Computed values

| Crystal | System | Method | Remark | Result |
|---|---|---|---|---|
| β-Si3N4(0001) with 6.0 NH2 and 6.0 NH per nm² | band of the C-C stretch of CH bonded to two C and Ru (mixed with the skeletal bend at CH bonded to two C and Ru; C-C stretch of CH2 bonded to two C; the lower in wavenumber of 2 such; one mode per cell) at the reacting site after the step Ru(chd)(CO)3 → Ru(chd)(CO)2* + CO (chd = 1,3-cyclohexadiene), 1.5 nm² cell | r²SCAN+rVV10 | not checked against measurements; the product may have lower forms | infrared intensity (per cell, field normal to the surface) 0.2 km/mol |
| hydroxyl-covered wurtzite-type ZnO(0001) bearing 5.6 bridge-bonded OH groups per square nanometer | surface Zn atom (bonded to 4 O, and to O of the adsorbate; 1.2 Å below the adsorbate-free surface's top heavy atom; one of 2 alike) beside intact adsorbed hexafluoroacetylacetone (enol), 0.92 nm⁻² coverage | r²SCAN ΔSCF on r²SCAN+rVV10 geometries | its lab check passed, but had no case like this; the slab has an unscreened polarization field; a bond of the surface opens | final-state (screening) part of the Zn 2p3/2 shift (relative to the substrate's own line) 0.30 eV |
| Mg-doped antipolar orthorhombic Pbca Hf0.5Zr0.5O2 with 6.25% Mg on the cation sites and 3.12% charge-compensating O vacancies on the O sites | epitaxially strained to the (111) plane of the polar phase at +2% biaxial strain, in its own lowest-energy orientation, single Hf15Zr15Mg2O62 SQS | r²SCAN+rVV10 | not checked against measurements | energy relative to the polar Pca21 film -5.9 meV per formula unit |
| amorphous In-Ga-Zn-O (In:Ga:Zn = 1:3:6) | Zn atom (bonded to 4 O; 3.79 Å from the defect) at an O vacancy (charge +2; the missing O was bonded to 1 In and 3 Zn; nearest metals Zn at 2.2 Å, Zn at 2.2 Å, Zn at 2.3 Å, In at 2.4 Å and Zn at 3.0 Å) | LAK on r²SCAN geometries | such values missed their lab check; a learned potential made the glass; includes a lasting rearrangement of the glass | quadrupole coupling C_Q of ⁶⁷Zn 25.8 MHz |